Computed values

When U2ScCs3Te6 in C2/m is calculated with r²SCAN+rVV10, the hole mass (along b) is 4.5 m_e and the hole mass (along a) is 4.5 m_e.
When Pu3BiTl3Se8 in R-3m is calculated with r²SCAN+rVV10, the computed band gap with spin-orbit coupling is 0.00 eV.
When HfCoSn in P-62m is calculated with r²SCAN (remark: metallic, and in good metals electrons carry most of the heat), the bulk over shear modulus is 1.88, the longitudinal sound speed is 4.72 km/s, the transverse sound speed is 2.63 km/s, the mean sound speed is 2.93 km/s, the Debye temperature is 338 K and the minimum lattice thermal conductivity is 0.83 W/(m K).
We ran r²SCAN on PrSn2 in Cmmm and found that its volume is 28.6 Å³/atom.
When SnPd2Y5 in I4/mcm is calculated with r²SCAN, the states at the Fermi level is 0.90 per eV per atom.
When ThI3Cl in C2/m is calculated with r²SCAN+rVV10, the quadrupole coupling size (Cl) is 9.55 MHz and the highest NQR line (Cl) is 5.44 MHz.
We ran r²SCAN on RhNi2Cr in P4/mmm and found that its unscreened plasma energy of free electrons is 5.30 eV, its least unscreened plasma energy over polarisations is 5.19 eV, its lowest plasmon is 23.22 eV, its plasmonic quality −ε1/ε2 at 633 nm is 0.03, its sunlight absorbed by an opaque piece is 32 % and its daylight through a 10 nm film is 9 %.
When natrochalcite-type Mo2Ni2NaO10H3 is calculated with HSE06, the computed least direct gap is 4.44 eV.
When CoGa5 in I4/mcm is calculated with r²SCAN, the resistivity times mean free path along worst axis is 28.8 ×10⁻¹⁶ Ω m².
When AlZn2Rh3 in Cmmm is calculated with r²SCAN, the formation energy is -0.73 eV/atom.
We ran r²SCAN on Ti4PTe5 in C2/m and found that its interband ε2 (0.5 eV) is 26, its interband ε2 (0.75 eV) is 19, its interband ε2 (1 eV) is 22, its interband ε2 (1.25 eV) is 28, its interband ε2 (1.5 eV) is 20 and its interband ε2 (2 eV) is 12.
We ran r²SCAN on Al8Fe4Tm in I4/mmm and found that its site moments without 4f moments (Tm) is -0.11 μB and its site moments without 4f moments (Fe) is 1.97 μB.
We ran r²SCAN on Pd4YGe12 in Im-3 and found that its states at the Fermi level is 0.53 per eV per atom.
We ran r²SCAN on IrNiZr in Imma and found that its bulk modulus is 224 GPa.
We ran r²SCAN+rVV10 on C32H28N4NiO8 in P-1 and found that its elastic constant (C24) is -11.0 GPa, its elastic constant (C25) is -2.9 GPa, its elastic constant (C26) is -2.7 GPa, its elastic constant (C34) is -2.6 GPa, its elastic constant (C35) is -2.5 GPa and its elastic constant (C36) is 4.9 GPa.
We ran r²SCAN+rVV10 on CmBr2F in R3m and found that its elastic constant (C11) is 104 GPa, its elastic constant (C12) is 48.3 GPa, its elastic constant (C13) is 9.2 GPa, its elastic constant (C33) is 26.3 GPa, its elastic constant (C44) is 7.0 GPa and its elastic constant (C14) is 1.6 GPa.
When C30H30O6S2 in C2 is calculated with r²SCAN+rVV10, the electron density of states mass is 6.6 m_e, the effective density of conduction states at 300 K is 4.3e+20 per cm³, the distance to the next conduction band is 0.01 eV, the hole mass is 11 m_e, the hole density of states mass is 12 m_e and the effective density of valence states at 300 K is 9.9e+20 per cm³.
We ran r²SCAN+U on mozartite CaMnSiO5H and found that its site moments (Mn) is 3.30 μB.
When Ba2LaPd in P4/nmm is calculated with r²SCAN, the states at the Fermi level is 0.81 per eV per atom.
We ran r²SCAN on Ir3NiHf2Si4 in P-4m2 and found that its shear modulus is 62.6 GPa, its Young's modulus is 171 GPa, its Poisson ratio is 0.37, its density is 12.2 g/cm³, its hydrostatic bulk modulus is 213 GPa and its universal anisotropy index is 0.62.
When Ni2TlSe2 in I4/mmm is calculated with r²SCAN, the absorption of a small sphere in water (400 to 700 nm) is 17 μm²/μm³ and the absorption of a small sphere in water (700 to 1350 nm) is 10 μm²/μm³.
When V2Ni2EuO8 in R-3 is calculated with r²SCAN+U, the mean spins with what they induce (Eu) is 6.99 μB and the mean spins with what they induce (Ni) is 1.98 μB.
We ran r²SCAN+U+rVV10 on MoBrCl3 in P-1 and found that its electron density of states mass is 7.4 m_e, its effective density of conduction states at 300 K is 5e+20 per cm³, its distance to the next conduction band of its spin is 0.08 eV, its hole mass is 6.0 m_e, its hole density of states mass is 6.2 m_e and its effective density of valence states at 300 K is 3.8e+20 per cm³.
We ran r²SCAN+U on V2Ca3Si4O14 in C2/c and found that its distance to the next valence band of its spin is 0.00 eV and its distance to the valence top of the other spin is 0.03 eV.
When MoCaF5 in P2_1/c is calculated with r²SCAN+U, the formation energy is -3.38 eV/atom.
When BiY2Tl3Se6 in C2/m is calculated with r²SCAN shifted to the HSE06 gap+SOC, the refractive index at 589 nm (at 24° from a) is 4.05, the refractive index at 589 nm (along b) is 4.02 and the refractive index at 589 nm (at 41° from c) is 4.05.
We ran r²SCAN on AuCaF6 in P-1 and found that its elastic constant (C24) is -0.1 GPa, its elastic constant (C25) is 1.7 GPa, its elastic constant (C26) is -5.8 GPa, its elastic constant (C34) is -20.0 GPa, its elastic constant (C35) is -3.9 GPa and its elastic constant (C36) is -2.0 GPa.
We ran r²SCAN on ZnCu4 in I4/m and found that its resistivity times mean free path along worst axis is 6.82 ×10⁻¹⁶ Ω m².
We ran r²SCAN+rVV10 on IrBa6O in P-31m and found that its formation energy is -0.73 eV/atom.
We ran r²SCAN+rVV10 shifted to the HSE06 gap on C24H32Cl2N8O2Pt in P-1 and found that its onset of direct absorption at 1 per μm is 3.58 eV, its computed onset above band gap is 0.09 eV, its onset of direct absorption at 10 per μm is 3.83 eV, its direct absorption at 589 nm is 0.00 per μm and its efficiency of an ideal solar cell 0.5 μm thick by direct absorption is 0.9 %.
We ran r²SCAN on Pt2PdNi9 in P4/mmm and found that its density is 12 g/cm³.
When Dy4Co3Ga16 in P4/mmm is calculated with r²SCAN, the permittivity at 633 nm (ε1) is 5.6 and the permittivity at 633 nm (ε2) is 31.